Simulation summary

| Crystal | System | Theory | Remark | Result |
|---|---|---|---|---|
| interstitial O in amorphous InGaZnO4 (cooled at 3 K/ps) | at a site where it rests at charge 0 as a peroxide ion, with O bonded to Ga at 2.06 Å, In at 2.37 Å, In at 2.44 Å, and O bonded to Ga at 1.86 Å, In at 2.44 Å | hybrid DFT (HSE06) | a learned potential made the glass; not checked against measurements, and a related check on crystals missed; a single hole may be bound too weakly; one site in one model | trap depth E_c − E_t (-1/-2) 1.37 eV; trap level E_t − E_v (-1/-2) 1.20 eV |
| a-Ga-Zn-O (Ga:Zn = 2:1) containing an O_i defect | at a site where it rests at charge 0 as a peroxide ion, with O bonded to Zn at 1.94 Å, Ga at 2.20 Å, and O bonded to Ga at 1.90 Å, Zn at 2.00 Å | DD-PBE0 | a learned potential made the glass; not checked against measurements, and a related check on crystals missed; one site in one model | trap depth E_c − E_t (0/-2) 1.82 eV; trap level E_t − E_v (0/-2) 2.80 eV |
| interstitial O in amorphous In-Ga oxide (In:Ga = 3:1) | at a site where it rests at charge 0 as a peroxide ion, with O bonded to In at 2.13 Å, In at 2.32 Å, In at 2.38 Å, and O bonded to In at 2.14 Å, In at 2.15 Å | HSE06 (relaxed in HSE06) | a learned potential made the glass; not checked against measurements, and a related check on crystals missed; the RPA puts such levels lower in energy; one site in one model; includes a lasting rearrangement of the glass | trap depth E_c − E_t (0/-2) 0.90 eV |
| N on O's site in amorphous In-Ga-Zn oxide (In:Ga:Zn = 1:4:1) | at an O site originally bonded to Ga at 1.81 Å, Ga at 1.93 Å, Ga at 1.94 Å | DFT (r2SCAN) | a learned potential made the glass; not checked against measurements, and a related check on crystals missed; a single hole may be bound too weakly; one site in one model | trap depth E_c − E_t (+1/0) 1.03 eV; trap level E_t − E_v (+1/0) 1.05 eV |
| O-site N dopant in amorphous InGaZnO (In/Ga/Zn = 3/2/1) | at an O site originally bonded to Ga at 1.91 Å, In at 2.17 Å, In at 2.21 Å, Zn at 2.24 Å | DFT (r2SCAN) | a learned potential made the glass; not checked against measurements, and a related check on crystals missed; a single hole may be bound too weakly; one site in one model | trap depth E_c − E_t (+1/0) 0.96 eV; trap depth E_c − E_t (0/-1) 0.52 eV; trap level E_t − E_v (+1/0) 0.38 eV; trap level E_t − E_v (0/-1) 0.81 eV |
| Y_N defect in a freestanding h-BN monolayer | - | hybrid DFT (HSE06) | the conduction band edge is a weakly bound state; such values missed their lab check | trap depth E_c − E_t (+2/+1) 6.12 eV |
| an O vacancy in amorphous In-Ga-Zn oxide (In:Ga:Zn = 5:1:3) | 168-atom sample no. 6 | HSE06 (relaxed in HSE06) | a learned potential made the glass; not checked against measurements; the RPA puts such levels lower in energy | depth of the thermodynamic transition level ε(+2/0) below the CBM, using the most stable site for each charge -0.58 eV |
| N_O in amorphous In-Ga oxide (In:Ga = 1:5) | at an O site originally bonded to Ga at 1.87 Å, Ga at 1.91 Å, Ga at 1.92 Å | DD-PBE0 | a learned potential made the glass; not checked against measurements, and a related check on crystals missed; one site in one model | trap depth E_c − E_t (+1/-1) 1.23 eV; trap level E_t − E_v (+1/-1) 3.15 eV |
| O interstitial in amorphous In-Ga-Zn-O (In:Ga:Zn = 4:1:1) | at a site where it rests at charge 0 as a peroxide ion, with O bonded to In at 2.10 Å, In at 2.37 Å, and O bonded to In at 2.23 Å, In at 2.28 Å | HSE06 (relaxed in HSE06) | a learned potential made the glass; not checked against measurements, and a related check on crystals missed; one site in one model; a lower form of another sort isn't counted | trap depth E_c − E_t (0/-1) 0.48 eV; trap depth E_c − E_t (-1/-2) 1.51 eV; trap level E_t − E_v (0/-1) 1.92 eV; trap level E_t − E_v (-1/-2) 0.88 eV |
| a-In-Ga-O (In:Ga = 1:2) containing an O_i defect | at a site where it rests at charge 0 as a peroxide ion, with O bonded to Ga at 1.83 Å, In at 2.26 Å, and O bonded to In at 2.14 Å, In at 2.45 Å | hybrid DFT (HSE06) | a learned potential made the glass; not checked against measurements, and a related check on crystals missed; the RPA puts such levels lower in energy; one site in one model; includes a lasting rearrangement of the glass | trap depth E_c − E_t (0/-2) 1.19 eV |
| N on O's site in amorphous In-Zn oxide (In:Zn = 1:5) | at an O site originally bonded to Zn at 1.93 Å, Zn at 1.99 Å, Zn at 2.04 Å, Zn at 2.07 Å | HISS | a learned potential made the glass; not checked against measurements, and a related check on crystals missed; one site in one model | trap depth E_c − E_t (+1/-1) 0.54 eV; trap level E_t − E_v (+1/-1) 2.27 eV |
| Cl on O's site in amorphous In-Ga-Zn oxide (In:Ga:Zn = 1:2:1) | at an O site originally bonded to Zn at 1.93 Å, Zn at 1.94 Å, Zn at 2.01 Å, Ga at 2.02 Å | HSE06 (relaxed in HSE06) | a learned potential made the glass; not checked against measurements; one site in one model | trap depth E_c − E_t (+1/-1) -1.11 eV |
| O-site N dopant in amorphous InGaZnO (In/Ga/Zn = 2/3/1) | at an O site originally bonded to Ga at 1.81 Å, Ga at 1.87 Å, In at 2.25 Å | DFT (r2SCAN) | a learned potential made the glass; not checked against measurements, and a related check on crystals missed; the RPA puts such levels lower in energy; one site in one model | trap depth E_c − E_t (+1/-1) 1.01 eV |
| interstitial H in amorphous In-Ga oxide (In:Ga = 1:1) | mean over samples | DFT (r2SCAN) | a learned potential made the glass; not checked against measurements; the RPA puts such levels lower in energy; some of its traps are shallow in r2SCAN, and may ionise in a larger cell | depth of the thermodynamic transition level ε(+1/-1) below the CBM, using the most stable site for each charge -0.85 eV |
| O-site F dopant in amorphous InGaZnO (In/Ga/Zn = 1/3/6) | at an O site originally bonded to Zn at 1.97 Å, Zn at 1.97 Å, Zn at 1.98 Å, Zn at 2.07 Å | DFT (r2SCAN) | a learned potential made the glass; not checked against measurements; one site in one model; in a larger cell the conduction band may take its electrons; the ion has left its site, so it's more like an interstitial near a neutral vacancy | trap depth E_c − E_t (+1/-1) -0.58 eV |
| N on O's site in amorphous In-Ga-Zn oxide (In:Ga:Zn = 2:1:2) | at an O site originally bonded to Ga at 1.82 Å, In at 2.17 Å, In at 2.27 Å, In at 2.31 Å | DFT (r2SCAN) | a learned potential made the glass; not checked against measurements, and a related check on crystals missed; the RPA puts such levels lower in energy; one site in one model | trap depth E_c − E_t (+1/-1) 0.99 eV |
| N on O's site in amorphous In-Ga-Zn oxide (In:Ga:Zn = 5:1:6) | at an O site originally bonded to Zn at 1.91 Å, Zn at 1.93 Å, Zn at 1.94 Å, Zn at 1.98 Å | HSE06 (relaxed in HSE06) | a learned potential made the glass; not checked against measurements, and a related check on crystals missed; the RPA puts such levels lower in energy; one site in one model | trap depth E_c − E_t (+1/-1) 1.01 eV |
| O-site F dopant in amorphous InGaZnO (In/Ga/Zn = 10/1/1) | at an O site originally bonded to Ga at 1.87 Å, In at 2.19 Å, In at 2.31 Å | DD-PBE0 | a learned potential made the glass; not checked against measurements; one site in one model; includes a lasting rearrangement of the glass | trap depth E_c − E_t (+1/-1) -1.13 eV |
| oxygen vacancy (V_O) in amorphous indium zinc oxide with In:Zn = 1:2 | 156-atom sample no. 4 | hybrid DFT (HSE06) | a learned potential made the glass; not checked against measurements; the RPA puts such levels lower in energy | depth of the thermodynamic transition level ε(+2/0) below the CBM, using the most stable site for each charge -0.55 eV |
| O interstitial in amorphous In-Ga-Zn-O (In:Ga:Zn = 1:1:2) | at a site where it rests at charge 0 as a peroxide ion, with O bonded to Ga at 1.89 Å, Ga at 1.97 Å, and O bonded to Zn at 2.10 Å, In at 2.14 Å | HISS | a learned potential made the glass; not checked against measurements, and a related check on crystals missed; one site in one model; includes a lasting rearrangement of the glass | trap depth E_c − E_t (0/-2) 1.42 eV; trap level E_t − E_v (0/-2) 2.05 eV |
| O-site N dopant in amorphous InGaZnO (In/Ga/Zn = 3/1/1) | at an O site originally bonded to Zn at 1.91 Å, Zn at 1.94 Å, In at 2.10 Å | DD-PBE0 | a learned potential made the glass; not checked against measurements, and a related check on crystals missed; a single hole may be bound too weakly; one site in one model; may include the glass's own relaxation; includes a lasting rearrangement of the glass | trap depth E_c − E_t (+1/0) 1.41 eV; trap level E_t − E_v (+1/0) 1.59 eV |
| nitrogen incorporated in place of oxygen in the amorphous Ga2O3 network | at an O site originally bonded to Ga at 1.86 Å, Ga at 1.86 Å, Ga at 1.91 Å | DFT (r2SCAN) | a learned potential made the glass; not checked against measurements, and a related check on crystals missed; a single hole may be bound too weakly; one site in one model; includes a lasting rearrangement of the glass | trap depth E_c − E_t (+1/0) 0.44 eV; trap level E_t − E_v (+1/0) 2.06 eV |
| N_O in amorphous In-Zn oxide (In:Zn = 5:1) | at an O site originally bonded to Zn at 1.86 Å, Zn at 1.98 Å, In at 2.04 Å | HISS | a learned potential made the glass; not checked against measurements, and a related check on crystals missed; one site in one model | trap depth E_c − E_t (+1/-1) 0.34 eV; trap level E_t − E_v (+1/-1) 2.47 eV |
| a-Ga-Zn-O (Ga:Zn = 1:2) containing an H_i defect | 156-atom sample no. 4 | HSE06 (relaxed in HSE06) | a learned potential made the glass; not checked against measurements; the RPA puts such levels lower in energy | thermodynamic transition level (+1/-1) below E_C (most favorable site per charge state, only hydride configurations at q = -1) -0.47 eV; depth of the thermodynamic transition level ε(+1/-1) below the CBM, using the most stable site for each charge -0.47 eV |